Relaxed structures from a DFT study of an ordered monolayer of the phosphonic acid C12H27O3P (R-PO(OH)2 → RPO3H* + ½ H2, R = dodecyl) on bare Au(111)

They can include metastable forms, forms that only their symmetry keeps from distorting, and reference structures, such as a clean host or a free molecule. Many lattices were held, and may come from another functional. Learned potentials proposed many of the starting structures, and made any amorphous part.

A slab (28 Au, 24 C, 52 H, 6 O and 2 P atoms), relaxed in rev-vdW-DF2 with the first 14 atoms held:
112
Lattice="-2.8994 10.0437 0 -4.3491 -2.5109 0 0 0 48" pbc="T T F"
Au -4.349 -0.837 1
Au -1.45 -0.837 1
Au -2.899 1.674 1
Au -4.349 4.185 1
Au -1.45 4.185 1
Au -5.799 6.696 1
Au -2.899 6.696 1
Au -2.899 -1.674 3.367
Au -4.349 0.837 3.367
Au -1.45 0.837 3.367
Au -5.799 3.348 3.367
Au -2.899 3.348 3.367
Au -4.349 5.859 3.367
Au -2.899 8.37 3.367
Au -4.346 -2.467 5.717
Au -2.906 0.047 5.722
Au -4.339 7.556 5.729
Au -4.345 2.561 5.799
Au -1.464 2.567 5.777
Au -5.789 5.041 5.776
Au -2.884 5.061 5.809
Au -4.311 -0.802 8.11
Au -1.424 -0.76 8.093
Au -2.833 1.756 8.128
Au -5.814 6.816 8.116
Au -4.375 4.296 8.175
Au -1.44 4.274 8.172
Au -2.923 6.824 8.168
O -3.148 0.687 10.137
O -1.242 4.069 10.362
O -4.182 4.536 10.461
O -3.475 7.041 10.54
H -6.583 5.639 10.846
O -5.899 6.385 10.862
P -4.28 1.177 11.069
P -4.37 5.928 11.089
H -3.816 3.27 11.381
H -0.874 1.639 11.642
O -3.764 2.413 11.932
H -2.675 -1.067 12.052
C -4.629 -0.155 12.239
H -2.002 5.407 12.525
C -3.406 -0.85 12.853
C -4.126 5.75 12.87
H -0.962 2.756 13.012
H -4.536 4.761 13.134
H -3.736 -1.834 13.235
C -2.655 5.854 13.295
H -4.744 6.508 13.379
H -2.382 6.922 13.357
H -2.375 0.899 13.631
H -3.716 8.97 13.778
C -2.727 -0.085 13.99
H -4.6 2.628 14.405
H -2.582 4.08 14.519
C -1.56 -0.877 14.578
C -2.402 5.166 14.638
H -3.468 0.126 14.787
H -4.826 8.171 14.902
C -5.343 2.888 15.183
H -5.209 3.966 15.393
H -3.145 5.516 15.382
H -0.485 0.786 15.468
H -6.223 6.298 15.506
C -0.864 -0.212 15.765
H -5.122 1.007 16.231
H -2.896 2.237 16.301
C -2.613 8.987 16.313
C -5.051 2.09 16.453
H -1.603 -0.032 16.569
H -2.998 7.985 16.592
C -3.684 2.398 17.062
H -1.49 4.802 17.206
H -4.376 6.061 17.228
H -5.867 8.098 17.243
H -3.637 3.473 17.325
C -6.253 7.095 17.517
H -3.365 0.486 18.028
C -5.104 6.236 18.044
C -3.377 1.56 18.302
H -1.228 1.826 18.25
H -5.491 5.235 18.321
H -6.988 7.265 18.328
H -2.503 5.816 18.933
H -4.202 1.668 19.03
C -2.056 1.925 18.977
H -3.992 7.85 18.961
C -4.378 6.849 19.241
H -2.077 2.995 19.266
C -3.225 5.988 19.756
H -1.729 0.005 19.916
H -3.612 4.988 20.034
H -5.102 7.022 20.061
H -3.963 -1.145 20.203
C -1.76 1.073 20.21
H -4.945 3.04 20.652
H -6.451 5.081 20.67
H -2.6 1.161 20.926
C -0.457 1.439 20.917
C -2.489 6.594 20.95
H -4.842 -0.011 21.23
C -5.689 3.207 21.448
H -1.708 4.728 21.768
H -3.209 6.767 21.772
H -3.026 9.547 21.814
C -0.17 0.56 22.135
H -5.255 8.377 22.187
H -5.168 3.664 22.304
H -1.02 0.628 22.837
C -3.226 -1.582 22.857
H -3.258 -0.541 23.22
H -5.946 7.81 23.727

A slab (28 Au, 24 C, 52 H, 6 O and 2 P atoms), relaxed in rev-vdW-DF2 with the first 14 atoms held:
112
Lattice="-2.8994 10.0437 0 -4.3491 -2.5109 0 0 0 48" pbc="T T F"
Au -4.349 -0.837 1
Au -1.45 -0.837 1
Au -2.899 1.674 1
Au -4.349 4.185 1
Au -1.45 4.185 1
Au -5.799 6.696 1
Au -2.899 6.696 1
Au -2.899 -1.674 3.367
Au -4.349 0.837 3.367
Au -1.45 0.837 3.367
Au -5.799 3.348 3.367
Au -2.899 3.348 3.367
Au -4.349 5.859 3.367
Au -2.899 8.37 3.367
Au -4.344 -2.498 5.724
Au -2.908 0.039 5.724
Au -1.453 2.548 5.77
Au -4.334 2.555 5.796
Au -5.782 5.036 5.758
Au -2.872 5.053 5.786
Au -4.354 7.536 5.752
Au -4.329 -0.847 8.105
Au -1.447 -0.803 8.099
Au -4.314 4.213 8.142
Au -5.771 6.783 8.141
Au -2.889 6.753 8.136
Au -2.864 1.655 8.154
Au -1.425 4.199 8.156
O -6.521 5.714 10.147
O -4.127 4.712 10.315
O -5.475 1.778 10.429
O -2.945 1.15 10.56
O -4.722 -0.634 10.802
H -1.36 1.649 10.816
P -4.368 0.916 11.063
P -5.401 5.15 11.056
H -5.944 3.073 11.328
H -4.356 7.138 11.666
O -5.989 3.922 11.888
H -6.879 7.397 12.183
C -4.951 6.42 12.261
H -2.294 3.668 12.659
C -4.474 1.194 12.842
C -6.125 7.133 12.945
H -4.224 2.259 12.983
H -4.252 5.971 12.99
H -3.689 0.6 13.34
H -5.752 8.095 13.344
C -1.524 3.405 13.408
H -1.621 2.319 13.589
H -2.795 7.887 13.722
H -1.446 -0.192 13.894
C -6.786 6.357 14.085
H -1.753 5.266 14.464
H -3.954 4.001 14.551
C -0.7 -0.389 14.691
C -1.802 4.184 14.694
H -6.034 6.138 14.871
H -0.338 0.608 15.014
C -3.16 3.855 15.31
H -5.352 1.478 15.434
H -3.295 -0.081 15.604
H -3.192 2.781 15.581
H -4.65 7.969 15.563
C -4.29 8.972 15.87
H -3.509 5.771 16.251
C -2.562 -0.254 16.418
H -5.627 4.405 16.479
C -3.482 4.701 16.541
H -2.198 0.751 16.712
H -3.553 8.796 16.678
C -4.801 4.325 17.212
H -3.638 -1.904 17.322
H -0.834 2.592 17.291
H -2.659 4.611 17.275
H -4.769 3.257 17.511
C -3.278 -0.895 17.607
C -4.454 -0.06 18.114
H -5.146 6.251 18.132
H -2.555 -1.053 18.431
H -4.095 0.955 18.376
C -5.116 5.185 18.434
H -2.917 7.442 18.407
H -2.73 2.812 18.995
H -1.181 0.829 19.066
C -6.43 4.824 19.124
H -4.286 5.105 19.162
C -0.821 1.845 19.321
H -2.069 6.263 19.407
C -1.993 2.694 19.814
H -1.632 3.715 20.046
H -4.443 -0.8 20.146
H -6.683 6.746 20.075
H -4.512 8.011 20.325
C -6.703 5.677 20.362
H -4.612 3.112 20.74
H -3.06 1.099 20.814
C -2.694 2.118 21.045
C -3.683 7.88 21.049
H -5.877 5.544 21.086
H -3.71 6.813 21.345
C -3.854 2.987 21.531
H -3.502 3.994 21.813
H -1.955 1.998 21.86
H -0.971 -0.225 21.975
H -3.219 -1.366 22.223
C -3.939 8.758 22.275
H -4.354 2.547 22.409
C -5.293 8.5 22.932
H -3.13 8.598 23.011
H -5.375 7.455 23.275
H -2.554 -0.891 23.805
